Calculated properties

Formula  Symmetry  Method  Result  measured
Sc2AlB6  P6/mmm, No. 191  PBEsol, quasi-harmonic to first order  mean linear thermal expansivity at 300 K calculated with the PBEsol functional 6.8 10⁻⁶/K; average linear thermal expansion coefficient from 300 to 1000 K calculated with PBEsol 9.1 10⁻⁶/K; Grüneisen γ (PBEsol, 300 K) 1.38; PBEsol temperature derivative of pressure at constant volume at 300 K 3.92 MPa/K  -
Ti2BC  R-3m, No. 166  PBEsol, quasi-harmonic to first order  mean linear thermal expansivity at 300 K calculated with the PBEsol functional 5.4 10⁻⁶/K; average linear thermal expansion coefficient from 300 to 1000 K calculated with PBEsol 7.1 10⁻⁶/K; Grüneisen γ (PBEsol, 300 K) 1.10  -
YbAg5  P63mc, No. 186  PBEsol, quasi-harmonic to first order  mean linear thermal expansivity at 300 K calculated with the PBEsol functional 18.7 10⁻⁶/K; Grüneisen γ (PBEsol, 300 K) 2.31; PBEsol temperature derivative of pressure at constant volume at 300 K 5.01 MPa/K  -
NaZr2TiN4  Cmmm, No. 65  PBEsol, quasi-harmonic to first order  mean linear thermal expansivity at 300 K calculated with the PBEsol functional 9.3 10⁻⁶/K; average linear thermal expansion coefficient from 300 to 1000 K calculated with PBEsol 10.7 10⁻⁶/K; Grüneisen γ (PBEsol, 300 K) 2.12; PBEsol temperature derivative of pressure at constant volume at 300 K 6.08 MPa/K  -
InMo3Te3  P63/m, No. 176  PBEsol, quasi-harmonic to first order  mean linear thermal expansivity at 300 K calculated with the PBEsol functional 21.0 10⁻⁶/K; Grüneisen γ (PBEsol, 300 K) 1.30; PBEsol temperature derivative of pressure at constant volume at 300 K 2.10 MPa/K  -
Li3Tl7  P63mc  PBEsol, quasi-harmonic to first order  mean linear thermal expansivity at 300 K calculated with the PBEsol functional 33.8 10⁻⁶/K; Grüneisen γ (PBEsol, 300 K) 1.85; PBEsol temperature derivative of pressure at constant volume at 300 K 3.07 MPa/K  -
Tc3As7  Im-3m  PBEsol, quasi-harmonic to first order  mean linear thermal expansivity at 300 K calculated with the PBEsol functional 7.2 10⁻⁶/K; average linear thermal expansion coefficient from 300 to 1000 K calculated with PBEsol 7.7 10⁻⁶/K; Grüneisen γ (PBEsol, 300 K) 1.48; PBEsol temperature derivative of pressure at constant volume at 300 K 3.50 MPa/K  -
NbB2  R-3m  PBEsol, quasi-harmonic to first order  mean linear thermal expansivity at 300 K calculated with the PBEsol functional 4.5 10⁻⁶/K; average linear thermal expansion coefficient from 300 to 1000 K calculated with PBEsol 6.1 10⁻⁶/K; Grüneisen γ (PBEsol, 300 K) 1.34  NbB2 (P6/mmm): linear thermal expansion coefficient 8 10⁻⁶/K
TaSb  P-6m2, No. 187  PBEsol, quasi-harmonic to first order  mean linear thermal expansivity at 300 K calculated with the PBEsol functional 6.7 10⁻⁶/K; average linear thermal expansion coefficient from 300 to 1000 K calculated with PBEsol 7.0 10⁻⁶/K; Grüneisen γ (PBEsol, 300 K) 1.40  -
B2 LaMg  Pm-3m  PBEsol, quasi-harmonic to first order  mean linear thermal expansivity at 300 K calculated with the PBEsol functional 13.1 10⁻⁶/K; average linear thermal expansion coefficient from 300 to 1000 K calculated with PBEsol 14.1 10⁻⁶/K; Grüneisen γ (PBEsol, 300 K) 1.03; PBEsol temperature derivative of pressure at constant volume at 300 K 1.40 MPa/K  -
CaPd2Si2  I4/mmm  PBEsol, quasi-harmonic to first order  mean linear thermal expansivity at 300 K calculated with the PBEsol functional 12.4 10⁻⁶/K; average linear thermal expansion coefficient from 300 to 1000 K calculated with PBEsol 13.2 10⁻⁶/K; Grüneisen γ (PBEsol, 300 K) 1.86  -
zinc-blende BeS  F-43m  PBEsol, quasi-harmonic to first order  mean linear thermal expansivity at 300 K calculated with the PBEsol functional 6.2 10⁻⁶/K; average linear thermal expansion coefficient from 300 to 1000 K calculated with PBEsol 8.5 10⁻⁶/K; Grüneisen γ (PBEsol, 300 K) 0.83; PBEsol temperature derivative of pressure at constant volume at 300 K 1.75 MPa/K  -